Simulation summary

Within r2SCAN meta-GGA, Zn2SnO4 (P4122), with 6.25% of Zn replaced by Ta (1.5 × 10^21 cm^-3) (dopants: neutral and periodic, site neighbors: 6 O, lattice: undoped r2SCAN, site symmetry: 1, SOC: off) (remark: not checked against measurements; its carriers are neither clearly free nor bound) is found to have a mean energy of the minority-spin Ta d level in the conduction band relative to the VBM of 4.73 eV, a bottom of the minority-spin Ta d level in the conduction band above the valence band edge of 4.25 eV, a top of the minority-spin Ta d-derived conduction-band states, measured from the valence band maximum of 5.51 eV, a filling of the minority-spin CB level with Ta d character of 0.0 % and a Ta weight of the minority-spin Ta d level in the CB of 52 %.